| compound | space group | system | theory | remark | result |
|---|---|---|---|---|---|
| monoclinic Ga₇P₂As₃Sb₂ | Cm | pressure: 0.5 GPa | HSE06 hybrid DFT | - | onset of strong absorption (10 per μm) 2.435 eV; reflectance at 589 nm 34.63 %; refractive index at 589 nm 3.845; extinction coefficient at 589 nm 0.237; refractive index at 193 nm 1.491; extinction coefficient at 193 nm 2.854 |
| rhombohedral NaLi₂Rh₃Se₆ | R-3 | keeping the NaLi₂Rh₃S₆ lattice | r2SCAN meta-GGA | - | hole mass (harmonic mean over directions) 1.352 m_e |
| monoclinic C₁₀H₁₈ | P2₁/c | pressure: 0.5 GPa | rVV10 | doubtful | mean electron mass 1.85 m_e |
| orthorhombic ordered Mg₀.₂₅Cd₀.₇₅Te | Fmm2 | - | r2SCAN meta-GGA | - | volume 35 Å³/atom |
| orthorhombic NbCo₂B₄ | Immm | - | TM | - | density of states within about 0.2 eV of the Fermi level 0.276 states/eV per atom |
| rhombohedral Na₃Ag₃As₂ | R-3m | uniaxially strained by +2.4% along [1-100] | r2SCAN meta-GGA | - | energy relative to the unstrained cell 1.155 meV/atom; uniaxial stress, positive in tension 0.762 GPa |
| monoclinic InAuAs₂ | C2/m | (001) plane strained biaxially by -1.6% | WC | - | computed band gap 0.0 eV |
| orthorhombic LaMnIrP₂ | F222 | - | MACE-MPA-0 (machine-learned potential) | - | volume 17 Å³/atom |
| cubic MnIrCoPb | F-43m | - | r2SCAN meta-GGA | - | density of states within about 0.2 eV of the Fermi level 0.356 states/eV per atom; mean Fermi velocity 6.004 10⁵ m/s; spin polarisation near the Fermi level 27.23 %; shear modulus (Hill average) 51.68 GPa; Young's modulus (Hill average) 139.8 GPa; elastic constant C11 193.9 GPa |
| orthorhombic GaAl₂PAs₂ | Imm2 | (100) plane strained biaxially by -2% | PBE0@PBE | - | computed band gap 2.5 eV |
| NiAu5Ag2 | I4/mmm | - | SevenNet-0 (machine-learned potential) | - | lowest optical phonon at the zone centre (negative if imaginary) 34.05 cm⁻¹ |
| tetragonal ZrNiGe | P4/nmm | pressure: 10 GPa | r2SCAN meta-GGA | - | density of states within about 0.2 eV of the Fermi level 0.464 states/eV per atom |